Simulation summary

Pb5Se4Te [#166], +1% (0001) biaxial strain by hybrid DFT (HSE06) => strain normal to the (0001) plane -1.010 %
TaWSe3Te [#156], -1.5% (0001) biaxial strain by r2SCAN+rVV10 => strain normal to the (0001) plane 0.552 %
Bi2ScAlO6 [#146], +1.5% (0001) biaxial strain by DFT (r2SCAN) => strain normal to the (0001) plane -0.495 %
ScInN2 [R3m], -1.5% biaxial strain in the (0001) plane by DFT (r2SCAN) => strain normal to the (0001) plane 1.134 %
In2Al3As3P2 [#160], +1% (0001) biaxial strain by DFT (r2SCAN) => strain normal to the (0001) plane -0.515 %
Ga4B2As3Sb3 [#156], +1% (0001) biaxial strain by DFT (r2SCAN) => strain normal to the (0001) plane -0.385 %
kotulskite (PdTe) [P63/mmc], -0.5% biaxial strain in the (0001) plane by DFT (r2SCAN) => strain normal to the (0001) plane 0.549 %
LiSrZnF6 [P312], +0.75% biaxial strain in the (0001) plane by DFT (r2SCAN) => strain normal to the (0001) plane -0.784 %
In5Al2P4As3 [#160], +2.4% (0001) biaxial strain by hybrid DFT (HSE06) => strain normal to the (0001) plane -1.263 %
AlBNP [#156], -1.5% (0001) biaxial strain by DFT (r2SCAN) => strain normal to the (0001) plane 0.423 %
4H-stannic sulfide, +1% (0001) biaxial strain by r2SCAN+D3(BJ) => strain normal to the (0001) plane -0.861 %
MgCdZn3S5 [#160], -1% (0001) biaxial strain by DFT (r2SCAN) => strain normal to the (0001) plane 0.681 %
SrMgS2O8 [#148], +1.5% (0001) biaxial strain by hybrid DFT (HSE06) => strain normal to the (0001) plane -1.308 %
Al4P2AsSb [R3m], +1.5% biaxial strain in the (0001) plane by DFT (r2SCAN) => strain normal to the (0001) plane -0.712 %
KNaCu2Se2 [#164], -3% (0001) biaxial strain by hybrid DFT (HSE06) => strain normal to the (0001) plane 2.041 %
Hf3S2Se3Te [#156], -2.4% (0001) biaxial strain by r2SCAN+D3(BJ) => strain normal to the (0001) plane 1.089 %